Calculated properties

Within a mean-field microkinetic model on r²SCAN+rVV10//rev-vdW-DF2 (worse than guessing on published processes), thermal ALD of Ru on Ru(0001) from Ru(C2H5)Cp(CO)2, then O2, then CH3OH (doses: 10 Pa for 2 s then 100 Pa for 10 s then 100 Pa for 10 s, with 5 s purges) (remark: this model missed its lab check; the model has no sink for the precursor's carbon, so any that stays limits growth; self-limited growth) is found to have a net GPC (Ru, 300 °C) of 2.7 atoms/nm² and a net GPC (Ru, 400 °C) of 1.6 atoms/nm².